Computed values

the gas-phase dissociative electron attachment e⁻ + (SiMe2OMe)2O → CH3Si(O)(CH3)OCH3⁻ + SiMe2(OMe), parent molecule: 1,3-dimethoxytetramethyldisiloxane | r2SCAN-D4//ωB97X-D3(BJ) (remark: not checked against measurements) | thermodynamic energy threshold E_thr at 0 K: 2.76 eV
gas-phase ion-pair formation e⁻ + Si2H5(NiPr2) → SiH3SiH2N(CH(CH3)2)CHCH3⁺ + CH3⁻ + e⁻, parent molecule: (diisopropylamino)disilane | ωB97M-V//ωB97X-D3(BJ) (remark: not checked against measurements) | thermodynamic energy threshold E_thr at 0 K: 8.40 eV
gas-phase dissociative ionization e⁻ + Mn(MeCp)(CO)3 → Mn(MeCp)(CO)2⁺ + CO + 2 e⁻ | ωB97M-V//ωB97X-D3(BJ) (remark: far from the other functionals; the double hybrid and the other functionals disagree) | thermodynamic energy threshold E_thr at 0 K: 8.28 eV
dissociative attachment process e + BCl2(AsH3) → Cl⁻ + BCl(AsH3) in the gas phase | r2SCAN-D4//ωB97X-D3(BJ) (remark: not checked against measurements; a ligand is only loosely held, with no true bond) | thermodynamic energy threshold E_thr at 0 K: 0.71 eV
dissociative ionization of gaseous CdF by electron impact to give Cd + F⁺ + 2 e⁻ | r2SCAN-D4//ωB97X-D3(BJ) (remark: not checked against measurements) | thermodynamic energy threshold E_thr at 0 K: 20.25 eV
the gas-phase dissociative ionization e⁻ + RhCp(SMe2) → Rh(SMe2) + Cp⁺ + 2 e⁻ | PBE0-D3(BJ)//ωB97X-D3(BJ) (remark: not checked against measurements; a ground state's spin is unsure) | thermodynamic energy threshold E_thr at 0 K: 11.38 eV
the gas-phase dissociative ionization e⁻ + Mo(CO)(NO) → Mo(CO)⁺ + NO + 2 e⁻ | r2SCAN-D4//ωB97X-D3(BJ) (remark: not checked against measurements; a ground state's spin is unsure) | thermodynamic energy threshold E_thr at 0 K: 9.89 eV
gas-phase dissociative electron attachment e⁻ + SiMeCl → SiCl⁻ + CH3 | ωB97M-V//ωB97X-D3(BJ) (remark: not checked against measurements) | thermodynamic energy threshold E_thr at 0 K: 2.09 eV
gas-phase dissociative electron attachment e⁻ + BMe2(OH) → BMe2⁻ + OH | PBE0-D3(BJ)//ωB97X-D3(BJ) (remark: not checked against measurements) | thermodynamic energy threshold E_thr at 0 K: 6.31 eV
dissociative electron attachment to gas-phase Co(CO)2(NO)(PH3) producing Co(CO)2(NO)⁻ and PH3 | ωB97M-V//ωB97X-D3(BJ) (remark: not checked against measurements; spin-contaminated) | thermodynamic energy threshold E_thr at 0 K: -0.49 eV
the gas-phase dissociative electron attachment e⁻ + MnI2 → MnI + I⁻ | r2SCAN-D4//ωB97X-D3(BJ) (remark: not checked against measurements) | thermodynamic energy threshold E_thr at 0 K: 0.24 eV
dissociative electron attachment to gas-phase Hf(OH)4 producing Hf(OH)3⁻ and OH | r2SCAN-D4//ωB97X-D3(BJ) (remark: not checked against measurements) | thermodynamic energy threshold E_thr at 0 K: 5.16 eV
dissociative attachment of a free electron to FeBr(CO)3 (gas phase, products Fe(CO)3⁻ and Br) | r2SCAN-D4//ωB97X-D3(BJ) (remark: not checked against measurements; a ground state's spin is unsure) | thermodynamic energy threshold E_thr at 0 K: 1.08 eV
dissociative attachment process e + AsOF2 → F⁻ + AsOF in the gas phase | ωB97M-V//ωB97X-D3(BJ) (remark: not checked against measurements) | thermodynamic energy threshold E_thr at 0 K: -0.90 eV
gas-phase dissociative electron attachment e⁻ + SnH2(PMe3) → SnH(PMe3) + H⁻ | r2SCAN-D4//ωB97X-D3(BJ) (remark: not checked against measurements) | thermodynamic energy threshold E_thr at 0 K: 1.94 eV
gas-phase dissociative electron attachment e⁻ + IrCp → Ir⁻ + Cp | B2GP-PLYP-D3(BJ)//ωB97X-D3(BJ) (remark: not checked against measurements) | thermodynamic energy threshold E_thr at 0 K: 1.58 eV
gas-phase dissociative electron attachment e⁻ + HMe-amd → Me-amd + H⁻, parent molecule: N,N'-dimethylacetamidine | B2GP-PLYP-D3(BJ)//ωB97X-D3(BJ) (remark: not checked against measurements) | thermodynamic energy threshold E_thr at 0 K: 3.55 eV
the gas-phase dissociative electron attachment e⁻ + BiPh → Bi⁻ + Ph | B2GP-PLYP-D3(BJ)//ωB97X-D3(BJ) (remark: not checked against measurements) | thermodynamic energy threshold E_thr at 0 K: 1.30 eV
gas-phase dissociative electron attachment e⁻ + SiCpF → SiF⁻ + Cp | B2GP-PLYP-D3(BJ)//ωB97X-D3(BJ) (remark: not checked against measurements) | thermodynamic energy threshold E_thr at 0 K: 2.54 eV
the gas-phase dissociative ionization e⁻ + AlMe2Cl → AlMeCl⁺ + CH3 + 2 e⁻ | r2SCAN-D4//ωB97X-D3(BJ) (remark: not checked against measurements) | thermodynamic energy threshold E_thr at 0 K: 10.32 eV
reaction PtOF2(g) + e⁻ → PtOF⁺(g) + F⁻(g) + e⁻ | B2GP-PLYP-D3(BJ)//ωB97X-D3(BJ) (remark: not checked against measurements; spin-contaminated) | thermodynamic energy threshold E_thr at 0 K: 10.39 eV
gas-phase dissociative electron attachment e⁻ + NHiPr → (CH3)2CNH + H⁻, parent molecule: isopropylaminyl radical | B2GP-PLYP-D3(BJ)//ωB97X-D3(BJ) (remark: not checked against measurements) | thermodynamic energy threshold E_thr at 0 K: 0.42 eV
dissociative attachment of a free electron to ZrF2Cl2 (gas phase, products ZrFCl2⁻ and F) | ωB97M-V//ωB97X-D3(BJ) (remark: not checked against measurements; a ground state's spin is unsure) | thermodynamic energy threshold E_thr at 0 K: 5.24 eV
dissociative attachment of a free electron to SbHCl (gas phase, products SbCl⁻ and H) | CCSD(T)//ωB97X-D3(BJ) (remark: not checked against measurements) | thermodynamic energy threshold E_thr at 0 K: 0.97 eV
gas-phase dissociative electron attachment e⁻ + BH2(tBu) → BH(tBu) + H⁻ | ωB97M-V//ωB97X-D3(BJ) (remark: not checked against measurements) | thermodynamic energy threshold E_thr at 0 K: 3.74 eV
gas-phase dissociative ionization e⁻ + AlH3(py) → AlH2(py)⁺ + H + 2 e⁻, py: pyridine | B2GP-PLYP-D3(BJ)//ωB97X-D3(BJ) (remark: not checked against measurements) | thermodynamic energy threshold E_thr at 0 K: 8.49 eV
gas-phase dissociative ionization e⁻ + CH2Ph → C7H6 (SMILES [CH]c1ccccc1) + H⁺ + 2 e⁻, parent molecule: benzyl radical | PBE0-D3(BJ)//ωB97X-D3(BJ) (remark: not checked against measurements; a ground state's spin is unsure) | thermodynamic energy threshold E_thr at 0 K: 18.23 eV
gas-phase dissociative ionization e⁻ + SnF4(py) → SnF4 + pyridine⁺ + 2 e⁻, py: pyridine | B2GP-PLYP-D3(BJ)//ωB97X-D3(BJ) (remark: not checked against measurements) | thermodynamic energy threshold E_thr at 0 K: 10.48 eV
reaction FeBr2(CO)(g) + e⁻ → FeBr2⁺(g) + CO(g) + 2e⁻ | ωB97M-V//ωB97X-D3(BJ) (remark: not checked against measurements) | thermodynamic energy threshold E_thr at 0 K: 10.52 eV
gas-phase dissociative electron attachment e⁻ + BMe3(NCMe) → BMe2(NCMe) + CH3⁻, NCMe: acetonitrile | r2SCAN-D4//ωB97X-D3(BJ) (remark: not checked against measurements) | thermodynamic energy threshold E_thr at 0 K: 2.38 eV
the gas-phase dissociative ionization e⁻ + AlH3(NH3) → AlH3 + NH3⁺ + 2 e⁻ | r2SCAN-D4//ωB97X-D3(BJ) (remark: not checked against measurements) | thermodynamic energy threshold E_thr at 0 K: 11.12 eV
gas-phase dissociative electron attachment e⁻ + BMeCl2 → BCl2 + CH3⁻ | r2SCAN-D4//ωB97X-D3(BJ) (remark: not checked against measurements) | thermodynamic energy threshold E_thr at 0 K: 4.30 eV